DFT results

[LAK on r2SCAN geometries] low-density amorphous structure of InGaZnO4 at 5.24 grams per cubic centimetre, O atom (bonded to 2 In, 1 Ga and 1 Zn; 3.39 Å from the defect) at interstitial H (charge +1; as a hydroxyl; nearest metals Zn at 2.4 Å, In at 2.6 Å, In at 2.9 Å, In at 3.1 Å and Ga at 3.2 Å) (remark: such values missed their lab check; a learned potential made the glass): ¹⁷O quadrupolar coupling constant C_Q = -3.35 MHz
[ωB97M-V//r2SCAN+rVV10] chlorine-passivated silicon (001) 2×1 surface at +3.0% strain parallel to the surface, reaction GeH4(g) + Cl* → H* + GeH3Cl(g) (exchange with a surface group; the two bonds swap partners) at a surface Si atom, lateral cell area of 2.51 nm² (remark: not checked against measurements): adsorption energy before reaction, E(adsorbed) − E(separated) = -0.14 eV, overall reaction energy, from separated reactants to separated products = 0.26 eV, E_rxn with the gaseous product still adsorbed, relative to the separated reactants = -0.07 eV, desorption energy of the gaseous product = 0.33 eV
[rev-vdW-DF2//r2SCAN+rVV10] rearranged configuration of clean monoclinic HfO2(001) after HBr adsorption at 0.9 molecules/nm², reaction HBr(g) → HBr(surface, split or whole), A = 1.05 nm² per surface cell (remark: not checked against measurements): cumulative average reaction energy up to this coverage, starting from zero = -2.63 eV
[RPBE//r2SCAN+rVV10] initially adsorbate-free (10-10) face of β-Si3N4 following replacement of nitrogen by oxygen (2 N out and 3 O in per event, 4.5 events/nm²), A = 1.32 nm² per surface cell (remark: a rebuilt layer, which a real surface needn't reach; the slab may be too thin): vacuum level shift relative to the unmodified surface, referenced to the electrostatic potential deep in the slab = -0.78 eV